Calculated properties

At the HSE level, MgZnCo4S8 (F-43m) (-1% biaxial strain parallel to (111)) shows a volume of 15.9 Å³ per atom.
At the rMS-RPBEl level, Ti2Cu2WRu3 (P4mm) shows a computed band gap of 0.00 eV.
According to r²SCAN+D3(BJ), Hf2ZrTiSe8 (P2) (+1.6% biaxial strain parallel to (100)) has a volume of 25.0 Å³ per atom.
At the GGA-PBEsol level, MnPd3 (P63/mmc) shows a net moment of 1.18 μB per atom.
At the r²SCAN+D3(BJ) level, Sb8SeS5 (C2/m) shows a density of 5.414 g/cm³, a mean distance to the nearest neighbour of 2.770 Å, a lattice constant a of 26.54 Å, a lattice constant b of 4.035 Å, a lattice constant c of 6.974 Å and a β of the conventional cell of 94.86 °.
According to GW (G0W0 from r²SCAN), C2H4N2S2 (P21/c) (at 2 GPa) has a computed smallest direct gap of 4.011 eV.
At the PET-OMAD-S (machine-learned potential) level, HfV3In2C2 (P3m1) shows a lowest optical phonon at the zone centre (negative if imaginary) of 65.81 cm⁻¹.
At the rev-vdW-DF2 level, Bi2S2Te (R3m) shows a bulk modulus of 35 GPa.
According to r²SCAN, BiTaSe4 (Pnna) (remark: doubtful: it includes the strain energy of another functional's geometry) has an energy of formation of -0.45 eV per atom.
According to rev-vdW-DF2, chromium ditelluride (C2/m) (at the lattice parameters of VTe2) has a mean distance to the nearest neighbour of 2.655 Å and a mean distance from the Cr site to its 6 nearest neighbours of 2.659 Å.
According to PET-MAD-S 1.6 (machine-learned potential), Sb7GaP2As6 (Pmm2) (remark: doubtful: it relaxed to a cell whose proportions differ from the given one's by over 8%) has a volume of 30.5 Å³ per atom.
According to PBEsol+DMFT, Fe5PdPt6 (Immm) has a largest lasting moment of a d shell in the paramagnet of 2.717 μB and a largest instantaneous moment of a d shell of 2.904 μB.
At the GGA-PBEsol level, UFeGa5 (P4/mmm) shows an energy of formation of -0.27 eV per atom.
According to TASK, Ga2Al4P5As (P3m1) (-4.5% biaxial strain parallel to (0001)) has an onset of strong absorption (10 per μm) of 4.141 eV, a reflectance at 589 nm of 22.69 %, a refractive index at 589 nm of 2.819, an extinction coefficient at 589 nm of 0.000, a refractive index at 193 nm of 2.462 and an extinction coefficient at 193 nm of 3.100.
According to r²SCAN+SOC, NbWMoS6 (Cm) (remark: doubtful: it includes the strain energy of another functional's geometry) has an energy of formation of -1.04 eV per atom.
According to HISS+SOC, LuAg5 (C2/m) has a volume of 19.2 Å³ per atom.